Relaxed structures from a DFT study of these cases:
- an As dangling bond (backed by one As, one Ga and one In) with added NH2 near the interface of Al2O3 on As-terminated In0.5Ga0.5As(001)
- an As dangling bond (backed by one As, one Ga and one In) near the interface of Al2O3 on As-terminated In0.5Ga0.5As(001)

They can include metastable forms and reference structures, such as a clean host or a free molecule. Learned potentials proposed many of the starting structures, and made any amorphous part.

A periodic cell (Al58As56Ga24H5In24NO81), relaxed in r2SCAN:
249
Lattice="11.849 0 0 0 11.7451 0 -0.5169 -0.4714 31.2563" pbc="T T T"
As 0.949 0.735 0.229
As 7.959 2.079 0.242
As 4.146 4.685 0.195
As 8.132 7.724 0.253
As 10.651 4.8 0.377
H 5.252 5.707 0.407
As 0.668 6.472 0.469
As 3.49 9.347 0.638
As 9.616 9.685 0.636
In 11.809 2.74 1.568
In 5.811 8.7 1.554
Ga 2.663 11.455 1.607
Ga 8.538 -0.013 1.74
In 5.731 2.916 1.684
Ga 9.018 5.909 1.844
Ga 2.624 5.688 1.887
In 11.705 8.576 1.874
As 4.122 1.277 3.016
As 10.097 1.359 3.112
As 7.399 4.39 3.11
As 4.195 7.159 3.168
As 7.274 10.147 3.209
As 1.43 4.09 3.297
As 1.405 10.102 3.296
As 10.149 7.25 3.505
Ga 8.699 2.798 4.574
In 5.67 11.628 4.641
Ga 2.859 2.69 4.674
In 5.721 5.685 4.686
Ga 2.82 8.603 4.664
In 11.596 11.58 4.666
In 11.729 5.611 4.776
Ga 8.666 8.712 4.764
As 1.438 1.249 6.123
As 7.34 1.32 6.079
As 4.143 10.106 6.136
As 4.187 4.16 6.163
As 10.037 4.186 6.157
As 1.475 7.143 6.162
As 7.301 7.184 6.16
As 10.056 10.134 6.204
In 5.779 2.722 7.646
In 11.687 2.726 7.593
Ga 2.809 5.652 7.597
Ga 8.685 5.701 7.598
In 11.685 8.605 7.614
In 5.73 8.653 7.643
Ga 2.775 11.533 7.618
Ga 8.683 11.609 7.598
As 4.163 1.24 9.093
As 10.076 1.275 9.066
As 1.424 4.212 9.06
As 7.347 4.235 9.099
As 4.15 7.118 9.066
As 10.062 7.143 9.08
As 1.43 10.066 9.099
As 7.35 10.129 9.082
Ga 2.79 2.736 10.511
Ga 8.736 2.756 10.52
In 11.636 5.634 10.542
Ga 2.788 8.552 10.541
Ga 8.708 8.646 10.542
In 11.665 11.543 10.539
In 5.716 5.674 10.577
In 5.771 11.55 10.606
As 1.402 1.31 11.973
As 7.387 1.338 12.025
As 4.136 4.16 12.039
As 1.381 7.094 11.999
As 7.335 7.157 11.997
As 4.206 9.975 11.992
As 10.085 10.097 12.035
As 10.094 4.13 12.052
Ga 2.808 11.518 13.282
Ga 8.676 5.637 13.401
Ga 8.779 -0.092 13.488
Ga 2.686 5.579 13.465
In -0.181 8.581 13.486
In -0.156 2.688 13.598
In 5.803 2.772 13.55
In 5.794 8.568 13.592
As 4.153 1.166 14.779
As 1.434 10.18 14.786
As 4.058 7.002 14.892
As 9.997 7.06 14.872
As 7.454 10.192 14.911
As 1.411 4.135 15.128
As 7.327 4.344 15.05
As 10.145 1.249 15.169
Ga 2.89 8.762 16.159
Ga 8.803 8.672 16.344
Ga 2.798 2.412 16.417
In 5.64 11.467 16.359
Ga 8.686 2.843 16.466
In 11.502 5.611 16.456
In 5.532 5.625 16.598
In -0.05 11.41 16.636
As 0.843 7.774 17.404
As 6.575 7.911 17.508
H 8.416 0.258 17.765
As 2.143 0.486 17.819
As 7.307 1.292 17.786
As 4.541 3.43 17.782
As 4.629 9.521 17.809
As 10.758 9.296 17.921
As 9.923 4.45 18.237
N 1.546 7.519 19.221
H 2.377 8.113 19.213
Al 2.962 3.987 19.419
O 9.641 -0.29 19.725
O 1.329 4.629 19.651
Al -0.203 3.711 19.83
O 6.851 5.929 19.824
H 0.876 8.065 19.767
Al 6.906 7.87 19.912
O -0.006 1.93 19.951
Al 8.604 5.725 19.958
Al 1.581 1.052 20.097
Al 7.467 1.749 20.212
O 6.929 9.648 20.172
O 4.57 0.384 20.308
O 3.764 5.296 20.401
O 8.771 7.501 20.392
Al 10.403 1.023 20.49
O 9.145 2.316 20.511
Al 8.351 10.663 20.52
O 2.734 2.522 20.622
Al 4.502 2.016 20.698
O 6.113 2.825 20.679
Al 1.996 6.066 20.749
Al 5.663 10.867 20.693
Al 5.418 5.799 20.846
O 7.174 0.177 20.999
O 5.445 7.563 21.095
O 1.192 -0.107 21.328
O 2.639 7.577 21.547
O 11.13 3.886 21.555
O 8.72 4.971 21.581
O 0.303 6.482 21.584
Al 9.881 8.241 21.653
O -0.281 8.932 21.873
O 9.141 9.863 21.883
Al 9.335 3.34 21.99
O 4.737 10.072 22.043
Al 4.161 8.344 22.073
O 10.527 0.734 22.266
O 1.982 4.852 22.31
O 4.404 2.722 22.447
Al 6.172 3.373 22.431
O 6.21 5.173 22.373
Al 0.666 10.43 22.421
Al 1.082 7.859 22.496
O 7.785 2.577 22.615
Al 2.704 3.308 22.647
Al 0.212 5.027 22.56
Al 7.915 5.928 22.898
O 9.296 7.174 22.978
O 1.9 9.423 23.148
Al 9.741 10.851 23.228
Al 11.432 1.876 23.3
O 1.241 2.527 23.262
O 10.087 2.991 23.645
Al 4.786 11.018 23.6
O 5.879 0.788 23.722
O 4.134 7.762 23.776
O 11.407 10.761 23.852
O 8.47 0.042 23.995
Al 7.471 1.501 23.986
O 3.526 0.559 24.109
O 7.108 7.093 24.22
O 1.251 7.257 24.16
O 6.111 3.192 24.282
O -0.389 5.157 24.266
Al 4.624 1.997 24.396
O 8.32 4.874 24.356
O 6.135 10.052 24.381
O 9.058 9.46 24.53
O 3.229 3.378 24.573
Al 8.828 7.734 24.612
Al 2.597 8.572 24.615
Al 5.431 7.219 24.817
Al 9.97 4.301 24.853
O 3.772 10.013 24.876
O 0.017 1.451 24.98
Al 7.72 10.476 24.964
Al 6.703 4.639 25.1
Al 1.552 2.476 25.154
O 5.16 5.513 25.288
Al -0.105 -0.226 25.404
Al 0.859 5.961 25.361
Al 3.019 -0.242 25.673
O 7.891 1.684 25.788
Al 3.647 4.651 25.805
O 2.548 5.953 25.969
O 9.59 6.987 25.951
Al 5.32 9.895 26.005
O 1.368 10.796 25.971
O 2.458 1.382 26.25
O 4.936 2.023 26.234
O 1.009 3.818 26.175
O 5.356 8.135 26.339
O 9.877 3.473 26.414
O 2.252 8.484 26.363
O 10.338 0.085 26.475
Al 9.516 1.694 26.586
O 7.115 10.308 26.603
O 6.847 4.1 26.745
Al 6.554 2.341 26.755
O 0.329 6.682 26.924
O 4.419 11.174 26.886
Al 10.631 7.555 27.216
O 11.159 9.264 27.257
O 3.513 3.882 27.448
Al 1.149 9.594 27.366
Al 3.508 2.065 27.521
Al 2.175 7.016 27.486
Al 1.135 3.704 27.941
Al 10.624 10.84 27.977
Al 5.232 7.652 28.067
Al 9.711 3.737 28.274
Al 6.777 4.863 28.335
O 3.859 6.564 28.281
Al 7.683 10.054 28.268
O 6.892 2.036 28.422
O 9.374 1.968 28.355
O 6.608 6.596 28.416
O 8.377 8.499 28.392
O 0.456 11.15 28.388
O 1.838 2.158 28.584
O -0.475 4.143 28.631
O 8.486 4.937 28.741
O 1.716 5.313 28.702
O 1.768 8.465 28.687
O 9.051 11.147 28.709
Al 4.749 11.25 28.653
O 10.352 6.794 28.818
O 4.71 9.196 28.786
O 4.446 1.372 28.898
Al 3.637 4.917 28.978
O 6.543 11.205 29.025
Al 8.452 6.884 29.08
Al 8.005 0.836 29.204
O 5.439 4.123 29.205
O 2.97 11.061 29.184
Al 1.549 0.489 29.345
Al -0.061 5.771 29.301
Al 3.065 9.297 29.593
Al 5.668 2.381 29.701
H 9.523 9.418 30.463

A periodic cell (Al58As56Ga24H5In24NO81), relaxed in r2SCAN:
249
Lattice="11.849 0 0 0 11.7451 0 -0.5169 -0.4714 31.2563" pbc="T T T"
As 0.929 0.74 0.22
As 7.928 2.048 0.24
As 4.165 4.701 0.228
As 10.651 4.821 0.343
As 0.668 6.5 0.346
As 8.105 7.736 0.255
H 5.276 5.72 0.429
As 3.46 9.339 0.609
As 9.599 9.694 0.631
In 11.803 2.773 1.553
In 5.783 8.711 1.559
Ga 2.646 11.459 1.595
Ga 8.522 -0.003 1.747
In 5.72 2.946 1.704
Ga 2.595 5.738 1.843
Ga 9.029 5.93 1.832
In 11.723 8.574 1.815
As 4.104 1.304 3.017
As 10.088 1.395 3.102
As 7.406 4.423 3.11
As 4.168 7.193 3.172
As 7.245 10.179 3.211
As 1.415 4.146 3.281
As 1.385 10.121 3.282
As 10.156 7.294 3.484
Ga 8.705 2.846 4.579
In 5.664 -0.062 4.652
Ga 2.851 2.751 4.661
In 5.726 5.737 4.677
Ga 2.813 8.656 4.67
Ga 8.67 8.763 4.747
In 11.601 11.632 4.653
In 11.73 5.67 4.779
As 1.427 1.319 6.119
As 7.334 1.386 6.091
As 4.129 10.171 6.15
As 4.179 4.227 6.159
As 10.034 4.252 6.165
As 1.466 7.211 6.179
As 7.296 7.251 6.153
As 10.048 10.201 6.194
Ga 8.689 -0.063 7.606
In 11.692 2.804 7.603
Ga 2.818 5.731 7.606
Ga 8.682 5.782 7.6
In 5.734 8.728 7.647
In 11.678 8.694 7.62
Ga 2.77 11.621 7.624
In 5.778 2.808 7.652
As 4.15 1.344 9.105
As 10.075 1.363 9.082
As 1.425 4.305 9.073
As 7.338 4.334 9.11
As 4.157 7.204 9.087
As 10.047 7.242 9.087
As 1.414 10.171 9.111
As 7.348 10.213 9.095
Ga 2.797 2.855 10.54
Ga 8.735 2.862 10.525
In 11.639 5.75 10.54
Ga 2.78 8.658 10.537
In -0.174 -0.082 10.577
In 5.771 -0.086 10.601
In 5.736 5.785 10.62
Ga 8.704 8.744 10.57
As 1.404 1.453 12.02
As 7.37 1.462 12.027
As 10.095 4.257 12.05
As 1.37 7.217 12.009
As 4.191 10.094 11.98
As 4.138 4.288 12.086
As 7.347 7.271 12.069
As 10.087 10.206 12.059
Ga 2.829 -0.098 13.293
Ga 8.767 0.035 13.475
Ga 2.677 5.729 13.494
Ga 8.723 5.748 13.46
In -0.168 8.709 13.523
In -0.15 2.881 13.632
In 5.811 2.892 13.593
In 5.747 8.704 13.607
As 4.158 1.28 14.821
As 1.432 10.347 14.801
As 3.992 7.185 14.946
As 7.395 10.359 14.891
As 10.052 7.177 14.958
As 10.107 1.425 15.134
As 7.351 4.468 15.097
As 1.398 4.34 15.198
Ga 2.855 8.973 16.25
Ga 8.736 8.828 16.264
Ga 2.791 2.578 16.414
In 5.7 -0.074 16.453
Ga 8.694 2.958 16.533
In -0.096 -0.104 16.575
In 5.504 5.762 16.569
In 11.568 5.834 16.679
As 6.576 8.013 17.492
As 0.743 8.212 17.631
As 4.613 3.525 17.71
As 2.078 0.657 17.836
As 10.559 9.605 17.817
H 8.488 0.399 17.851
As 7.382 1.437 17.942
As 4.69 9.664 17.853
As 10.085 4.479 18.359
H 2.315 9.093 19.285
Al 3.082 3.92 19.419
H 0.859 9.787 19.446
N 1.329 8.878 19.465
O 6.939 5.886 19.734
O 9.677 -0.2 19.838
O 1.519 4.671 19.762
Al 6.983 7.88 19.87
Al 8.681 5.736 19.956
Al -0.069 3.866 20.098
O 6.984 9.668 20.134
Al 1.607 1.084 20.177
O 0.079 2.058 20.21
O 4.526 0.353 20.341
O 8.792 7.522 20.37
Al 7.546 1.848 20.481
Al 8.356 10.726 20.541
Al 10.478 1.086 20.596
O 9.27 2.409 20.597
O 3.947 5.09 20.551
Al 5.662 10.841 20.612
O 2.797 2.502 20.675
O 6.063 2.86 20.709
Al 4.524 1.956 20.813
Al 5.578 5.724 20.825
O 7.14 0.196 21.008
Al 2.294 5.81 21.038
O 2.898 7.5 21.139
O 5.629 7.495 21.1
O 1.19 -0.188 21.304
Al 1.188 8.174 21.315
O 0.583 6.529 21.406
O 8.715 5.019 21.601
O 11.439 9.02 21.633
Al 9.793 8.303 21.653
O 11.228 4.151 21.783
O 9.048 9.895 21.939
Al 9.448 3.471 22.039
Al 4.278 8.266 21.966
O 4.76 10.003 21.968
O 10.583 0.703 22.355
O 6.257 5.153 22.41
Al 0.577 10.387 22.422
O 7.762 2.514 22.506
O 4.427 2.649 22.544
Al 6.162 3.372 22.466
O 2.078 4.83 22.513
Al 2.727 3.246 22.752
O 1.802 9.152 22.827
Al 0.393 5.538 22.89
Al 7.916 5.944 22.931
O 9.303 7.196 22.986
Al 11.432 1.924 23.349
O 1.29 2.412 23.314
Al 9.72 10.848 23.27
Al 4.754 10.924 23.545
O 4.079 7.612 23.641
O 5.89 0.7 23.738
O 10.007 2.936 23.687
O 11.398 10.666 23.883
O 8.438 0.025 24.004
Al 7.461 1.496 23.977
O 3.522 0.485 24.065
O 1.167 6.799 24.111
O 7.101 7.092 24.221
O 6.181 3.109 24.296
Al 2.377 8.239 24.346
O 6.085 9.937 24.33
Al 4.64 1.893 24.404
O 8.301 4.856 24.372
O 11.381 5.057 24.447
O 3.248 3.308 24.629
Al 8.826 7.738 24.631
O 9.029 9.462 24.564
Al 5.386 7.161 24.748
O 3.679 9.895 24.755
Al 9.907 4.232 24.914
Al 7.644 10.449 24.933
O -0.029 1.456 25.033
Al 6.702 4.589 25.116
Al 1.56 2.416 25.186
O 5.156 5.451 25.236
Al -0.138 -0.236 25.406
Al 2.989 -0.346 25.599
Al 0.839 5.687 25.563
O 7.896 1.641 25.8
Al 3.682 4.585 25.836
O 9.601 6.96 25.942
Al 5.224 9.788 25.929
O 1.331 10.774 25.939
O 2.574 5.876 26.046
O 2.028 8.363 26.129
O 2.47 1.301 26.223
O 4.96 1.907 26.222
O 1.039 3.786 26.224
O 5.259 8.039 26.294
O 10.32 0.03 26.487
O 9.832 3.417 26.471
Al 9.503 1.638 26.625
O 7.028 10.238 26.563
Al 6.557 2.282 26.763
O 6.803 4.05 26.757
O 4.346 11.055 26.834
O 0.326 6.527 27.156
Al 10.584 7.512 27.243
O 11.141 9.199 27.247
Al 1.115 9.539 27.259
O 3.588 3.793 27.447
Al 2.248 7.048 27.404
Al 3.525 1.982 27.493
Al 1.127 3.587 28.015
Al 5.234 7.593 28.048
Al 10.612 10.777 27.981
Al 7.646 10.005 28.215
Al 9.69 3.671 28.346
O 3.846 6.523 28.289
O 8.333 8.447 28.348
O 9.387 1.892 28.402
O 6.91 2.002 28.429
Al 6.759 4.796 28.358
O 6.593 6.533 28.402
O 0.452 11.07 28.374
O 1.872 8.476 28.54
O 1.848 2.049 28.563
O 11.363 4.093 28.617
Al 4.75 11.198 28.6
O 9.026 11.078 28.684
O 8.458 4.874 28.768
O 1.77 5.109 28.779
O 10.281 6.752 28.822
O 4.736 9.149 28.754
O 4.469 1.308 28.861
Al 3.622 4.851 28.983
O 6.534 11.17 28.988
Al -0.015 5.78 29.097
Al 8.416 6.845 29.085
Al 7.996 0.772 29.214
O 5.432 4.065 29.239
O 2.992 11.027 29.181
Al 1.546 0.402 29.338
Al 3.098 9.273 29.566
Al 5.67 2.318 29.7
H 9.464 9.445 30.448

A periodic cell (Al58As56Ga24H5In24NO81), relaxed in r2SCAN:
249
Lattice="11.849 0 0 0 11.7451 0 -0.5169 -0.4714 31.2563" pbc="T T T"
As 0.94 0.736 0.238
As 4.136 4.685 0.205
As 7.95 2.081 0.251
As 8.122 7.724 0.263
As 10.641 4.8 0.389
H 5.243 5.706 0.419
As 0.658 6.472 0.482
As 3.481 9.347 0.648
As 9.606 9.684 0.646
In 11.798 2.74 1.578
In 5.801 8.699 1.564
Ga 2.653 11.454 1.618
Ga 8.527 -0.013 1.75
In 5.722 2.916 1.694
Ga 2.615 5.687 1.898
Ga 9.007 5.909 1.856
In 11.695 8.577 1.885
As 4.112 1.276 3.026
As 10.086 1.358 3.121
As 7.389 4.39 3.121
As 4.185 7.159 3.179
As 7.264 10.146 3.219
As 1.42 4.089 3.307
As 1.395 10.102 3.307
As 10.139 7.25 3.516
Ga 8.688 2.797 4.585
Ga 2.849 2.689 4.684
In 5.711 5.685 4.697
Ga 2.81 8.602 4.675
In 5.66 11.628 4.651
In 11.586 11.58 4.676
In 11.719 5.611 4.786
Ga 8.656 8.711 4.775
As 1.427 1.248 6.133
As 7.33 1.32 6.089
As 4.133 10.105 6.146
As 4.176 4.159 6.172
As 10.027 4.185 6.166
As 1.464 7.142 6.172
As 7.291 7.184 6.17
As 10.046 10.134 6.214
In 11.677 2.726 7.603
Ga 2.798 5.651 7.607
Ga 8.675 5.7 7.609
In 11.675 8.605 7.624
Ga 2.765 11.532 7.628
Ga 8.673 11.608 7.609
In 5.769 2.722 7.656
In 5.72 8.653 7.653
As 4.152 1.24 9.103
As 10.066 1.275 9.075
As 1.414 4.211 9.071
As 7.337 4.234 9.109
As 4.14 7.117 9.076
As 10.053 7.143 9.089
As 1.42 10.066 9.109
As 7.34 10.128 9.092
Ga 2.78 2.735 10.522
Ga 8.726 2.755 10.53
In 11.655 11.543 10.549
In 11.626 5.634 10.552
In 5.706 5.674 10.587
Ga 2.778 8.552 10.55
Ga 8.698 8.645 10.552
In 5.761 11.551 10.616
As 1.392 1.309 11.983
As 7.377 1.338 12.035
As 4.127 4.16 12.048
As 1.371 7.094 12.009
As 7.325 7.157 12.007
As 4.196 9.975 12.001
As 10.075 10.097 12.044
As 10.085 4.13 12.061
Ga 2.799 11.517 13.292
Ga 8.667 5.637 13.411
Ga 8.769 -0.092 13.498
Ga 2.676 5.579 13.475
In -0.191 8.582 13.496
In -0.166 2.689 13.608
In 5.794 2.772 13.56
In 5.784 8.569 13.601
As 4.143 1.167 14.788
As 1.424 10.181 14.796
As 4.049 7.003 14.901
As 9.987 7.06 14.881
As 7.444 10.193 14.921
As 1.402 4.135 15.137
As 7.318 4.345 15.06
As 10.135 1.249 15.179
Ga 2.881 8.762 16.168
Ga 2.789 2.413 16.427
Ga 8.794 8.673 16.353
In 5.631 11.468 16.369
Ga 8.676 2.844 16.475
In 11.492 5.611 16.465
In 5.523 5.626 16.607
In -0.06 11.412 16.646
As 0.833 7.774 17.413
As 6.566 7.911 17.518
H 8.408 0.258 17.774
As 2.134 0.487 17.828
As 7.299 1.293 17.795
As 4.532 3.432 17.79
As 4.621 9.521 17.818
As 10.748 9.297 17.93
As 9.915 4.451 18.248
N 1.538 7.52 19.23
H 2.369 8.114 19.221
Al 2.954 3.988 19.429
O 9.636 -0.289 19.734
O 1.321 4.631 19.662
Al -0.211 3.713 19.84
O 6.843 5.931 19.834
H 0.867 8.066 19.775
Al 6.898 7.872 19.921
O -0.014 1.933 19.96
Al 8.596 5.727 19.968
Al 1.573 1.056 20.105
Al 7.459 1.75 20.221
O 6.923 9.65 20.18
O 4.564 0.386 20.318
O 3.757 5.298 20.41
O 8.763 7.502 20.402
Al 10.396 1.026 20.5
O 9.136 2.318 20.522
Al 8.345 10.665 20.528
O 2.727 2.523 20.627
Al 4.493 2.017 20.71
O 6.105 2.826 20.691
Al 5.657 10.869 20.703
Al 1.988 6.068 20.756
Al 5.41 5.801 20.856
O 7.168 0.178 21.009
O 5.438 7.566 21.105
O 1.183 -0.103 21.337
O 11.123 3.888 21.565
O 8.713 4.973 21.591
O 0.296 6.485 21.594
O 2.632 7.58 21.555
Al 9.873 8.243 21.662
O -0.288 8.935 21.88
O 9.133 9.865 21.892
Al 9.327 3.342 22.001
Al 4.153 8.347 22.082
O 4.731 10.074 22.054
O 10.519 0.737 22.276
O 1.975 4.856 22.321
Al 6.164 3.375 22.442
O 6.202 5.175 22.383
Al 0.658 10.433 22.429
O 4.395 2.725 22.458
Al 1.075 7.863 22.503
O 7.777 2.58 22.626
Al 0.205 5.029 22.569
Al 2.697 3.314 22.667
Al 7.907 5.93 22.908
O 9.288 7.176 22.988
O 1.895 9.428 23.154
Al 9.733 10.852 23.237
Al 11.425 1.879 23.31
O 1.233 2.531 23.274
Al 4.779 11.021 23.61
O 5.872 0.791 23.731
O 10.081 2.995 23.656
O 4.125 7.764 23.785
O 11.399 10.761 23.86
O 8.463 0.044 24.005
Al 7.464 1.503 23.996
O 3.519 0.562 24.12
O 7.099 7.094 24.23
O 1.242 7.266 24.168
O 6.101 3.195 24.292
O -0.396 5.162 24.277
Al 4.617 1.999 24.408
O 8.312 4.877 24.366
O 6.128 10.055 24.392
O 9.05 9.462 24.54
O 3.221 3.38 24.584
Al 8.819 7.736 24.622
Al 2.589 8.577 24.623
Al 5.421 7.221 24.827
Al 9.963 4.304 24.863
O 3.765 10.016 24.886
O 0.009 1.45 24.988
Al 7.714 10.478 24.975
Al 6.694 4.643 25.11
Al 1.542 2.475 25.167
O 5.15 5.516 25.298
Al -0.114 -0.227 25.413
Al 0.848 5.975 25.367
Al 3.012 -0.241 25.683
O 7.883 1.687 25.797
Al 3.637 4.653 25.816
O 2.535 5.953 25.977
O 9.582 6.989 25.961
Al 5.313 9.897 26.015
O 1.36 10.796 25.979
O 4.929 2.024 26.245
O 0.999 3.812 26.19
O 2.45 1.382 26.262
O 5.348 8.137 26.348
O 9.869 3.476 26.424
O 2.246 8.485 26.372
O 10.33 0.086 26.485
Al 9.509 1.696 26.596
O 7.109 10.308 26.613
Al 6.547 2.344 26.765
O 6.839 4.103 26.754
O 0.319 6.688 26.931
O 4.412 11.174 26.897
Al 10.621 7.558 27.228
O 11.151 9.267 27.268
Al 1.141 9.595 27.375
Al 3.5 2.067 27.533
O 3.506 3.884 27.458
Al 2.165 7.017 27.496
Al 1.125 3.704 27.953
Al 10.617 10.843 27.988
Al 5.223 7.654 28.077
Al 9.703 3.739 28.284
Al 6.769 4.866 28.345
O 3.85 6.565 28.289
Al 7.677 10.055 28.278
O 6.885 2.038 28.432
O 9.367 1.97 28.364
O 6.6 6.599 28.425
O 8.373 8.5 28.401
O 0.451 11.152 28.397
O 1.832 2.159 28.597
O 11.366 4.143 28.644
O 1.705 5.316 28.712
O 1.76 8.467 28.696
O 9.044 11.148 28.72
Al 4.742 11.251 28.664
O 8.478 4.94 28.751
O 10.345 6.795 28.83
O 4.702 9.197 28.796
O 4.439 1.373 28.908
Al 3.629 4.919 28.988
O 6.536 11.205 29.034
Al 8.445 6.885 29.091
Al 7.997 0.838 29.214
O 5.432 4.126 29.215
O 2.964 11.063 29.195
Al -0.07 5.77 29.316
Al 1.542 0.49 29.356
Al 3.058 9.299 29.603
Al 5.661 2.383 29.711
H 9.515 9.416 30.473
